DFT-PBEsol run on RhGe in Pnma, neutral Ge-on-Rh antisite, 32-atom cell, Ge-rich finished: formation energy = 0.65 eV